Calculated properties

At the BLYP level, rhombohedral BiFeO3 in R3c shows a formation energy of -1.26 eV atom⁻¹.